Simulation summary

Formula	Space group	System	Theory	Remark	Result
AgBGeO4	I-4	(100) surface, 4.9 Å film	r²SCAN	-	conduction band minimum below the vacuum level 3.11 eV
Ag5Cu2	R-3m	Pd substituting for Ag (site 1 of 3), 1 in 20	r²SCAN	-	density of electronic states g(E) within roughly 0.4 eV on either side of the Fermi level 0.259 states/eV per atom
BaAuNiSn$_{2}$	P4/nmm	(1 0 0) surface, 7.0 Å film	HISS+SOC	-	density of electronic states g(E) within roughly 0.2 eV on either side of the Fermi level 0.423 states/eV per atom
HfNb$_{2}$IrO$_{8}$	Cmmm	-	PBEsol	-	lowest optical phonon frequency at Γ (imaginary shown as negative) 87.84 cm^-1
scandium thiophosphate (ScPS$_{4}$)	-	sheet	HSE06	-	conduction band minimum below the vacuum level 4.18 eV
CuCr$_{5}$Se$_{8}$	I$\bar{4}$m2	zinc-on-chromium substitution (4-fold site), 1 in 10	PBEsol+DMFT	-	highest long-lived on-site d-electron moment in the paramagnetic (PM) phase 3.640 μ_B; max. d-shell μ$_{inst}$ 3.845 μ_B
Ti$_{6}$CuGa$_{2}$	P$\bar{6}$2m	-	PET-MAD-S 1.6 (machine-learned potential)	-	Hill shear modulus 57.15 GPa; E$_{Hill}$ 146.7 GPa; C$_{11}$ 195.9 GPa; C$_{12}$ 82.73 GPa; C$_{13}$ 79.27 GPa; C$_{33}$ 151.9 GPa
AuSnSb$_{2}$	I$\bar{4}$2d	indium-on-tin substitution, 1 in 8	MACE-MPA-0 (machine-learned potential)	-	substitution energy -0.04 eV
PdNiCu$_{2}$	R$\bar{3}$m	-	v2-sregTM	-	net magnetic moment μ 0.04 μB/atom
211 MAX phase Hf$_{2}$AlC	-	(10$\bar{1}$0) surface, 8.4 Å film	r²SCAN	-	density of electronic states g(E) within roughly 0.2 eV on either side of the Fermi level 0.486 states/eV per atom
Ir2PdZn4	I4/mmm	Pt substituting for Pd, 1 in 4	PBEsol	-	density of electronic states g(E) within roughly 0.4 eV on either side of the Fermi level 0.251 states/eV per atom
MoAl$_{5}$	C2/c	silver-on-aluminum substitution (next to 10 Al and 2 Mo), 1 in 30	HSE06	-	density of electronic states g(E) within roughly 0.4 eV on either side of the Fermi level 0.151 states/eV per atom
CaMgCu$_{2}$P$_{2}$	P$\bar{3}$m1	neutral interstitial phosphorus, 24-atom cell	BEEF-vdW	-	density of electronic states g(E) within roughly 0.4 eV on either side of the Fermi level 0.261 states/eV per atom
Mn$_{2}$PtPd	Pmmm	(1 1 0) surface, 6.6 Å film	PBEsol	not the ground state	net magnetic moment μ 2.23 μB/atom
SrCa7	Fm-3m	Zr substituting for Sr, 1 in 4	HSE12	-	density of electronic states g(E) within roughly 0.4 eV on either side of the Fermi level 0.893 states/eV per atom
cubic Fe6NiPtN2	Fm-3m, cubic	-	PBEsol+DMFT	-	highest long-lived on-site d-electron moment in the paramagnetic (PM) phase 1.904 μ_B; max. d-shell μ$_{inst}$ 2.438 μ_B; quasiparticle mass renormalization 4.278